Calculated properties

Formula & Space group & System & Method & Result & lab value \\
\hline
rutile tantalum dioxide & - & - & r2SCAN & unit cell dimension a 4.974 Å; unit-cell parameter c 2.852 Å; mass per unit volume 10.02 g cm⁻³; average nearest-neighbor distance 2.001 Å; smallest first-neighbour distance of oxygen 2.001 Å; d$_{max}$ from O to its first coordination shell 2.081 Å & a = 4.71, c = 3.06 Å (rutile), density 10 g/cm³ (tetragonal, 298 K) \\
ordered AlP$_{0.5}$As$_{0.5}$ & No. 160 & - & PBE & average volume per atom 22 Å3/atom & - \\
PdCuNa$_4$F$_8$ & No. 2 & biaxially strained by -1.6% in the (100) plane & r2SCAN & net spin moment 0.1 Bohr magnetons per atom & - \\
Pt2HgTe3 & P-3m1 & - & PBEsol & ΔH$_f$ -0.3 eV per atom & - \\